Pb2O3 (space group Pmn21) by DFT (r2SCAN) => effective mass of electrons 0.27 m0
orthorhombic La3SbS6 (space group Cmc21, #36) by hybrid DFT (HSE06) => calculated min. direct gap 2.13 eV, bandgap calculated with spin–orbit coupling (SOC) 1.96 eV, calculated smallest direct gap including spin–orbit coupling (SOC) 2.10 eV
triclinic C20H10F2N2O2 (space group P-1, #2) by r2SCAN+rVV10 => pressure coefficient of the band gap dE_g/dP -38.7 meV/GPa, calculated band-gap deformation potential dE_g/d ln V 0.49 eV, calculated change in the smallest direct energy gap per unit volumetric strain 0.46 eV, bulk modulus under hydrostatic loading 12.5 GPa
triclinic TlMnFe2Cl8 (space group P1, #1) by r2SCAN+U+rVV10 shifted to the HSE06 gap => n(589 nm) at 41° from c 1.99, real part of the refractive index at 589 nm with the electric field 51° off the a axis 1.99, refractive index at 589 nm in a direction 39° from the b axis 2.01
triclinic AgMn(IO3)3 (space group P-1, #2) by r2SCAN+rVV10 => electron effective mass at 22° from the a axis 0.89 m0, effective electron mass m*e (∥ [1−11]) 3.5 m0, electron m* at 11° relative to [011] 28 m0
monoclinic Hg3CrO2F6 (space group C2/m, #12) by r2SCAN+U+rVV10 => formation enthalpy -1.72 eV per atom
orthorhombic LaClF2 (space group Cmcm, #63) by r2SCAN shifted to the HSE06 gap => n (E ∥ a, λ = 589 nm) 1.70, refractive index along the b axis at 589 nm 1.75, c-axis refractive index at 589 nm 1.66
orthorhombic RbF·2H2O (space group Pmc21, #26) by hybrid DFT (HSE06) => calculated bandgap energy 7.09 eV